First-principles data

Task: estimate the r²SCAN result for ZrTa2V6 (I41/amd).
Answer: magnetization M 0.00 Bohr magnetons per atom

Q: What does r²SCAN give for strontium magnesium tungstate (C2/m)?
A: The magnetization M is 0.00 Bohr magnetons per atom.

Task: estimate the r2SCAN+rVV10 result for caesium uranate (I4/mmm) (no spin).
Answer: density 6.65 g cm⁻³ and cohesive energy 5.59 eV atom⁻¹
In experiments on Cs2UO4 (I4/mmm), the density is 6.59 g/cm³ (ceramic, 298 K, theoretical density from X-ray lattice parameters, spark plasma sintered sample, powder XRD).

Q: What does r2SCAN+rVV10 give for NaScS2 (R-3m)?
A: The cell volume per atom is 19.8 Å^3/atom.

Task: estimate the r²SCAN result for lithium metatitanate (C2/c).
Answer: incompressibility 136 GPa

Task: estimate the the learned potential PET-MAD, at its own relaxed structure and not DFT's result for NaYC2O6 (P2).
Answer: average atomic volume at the MLIP-relaxed geometry 16.15 Å^3/atom, ML-potential formation energy at its own relaxed geometry -2.229 eV atom⁻¹ and ML-predicted energy above hull at the ML-relaxed geometry 57 meV per atom

Q: What does r2SCAN+U give for Mn3O2F2 (P-4m2)?
A: The density is 4.22 g cm⁻³.

Task: estimate the r²SCAN result for AgRuO3 (R-3c).
Answer: maximum on-site magnetic moment 1.22 μ_B, saturation magnetization 0.00 T and FM stabilisation energy against the most favourable competing order -97 meV per magnetic atom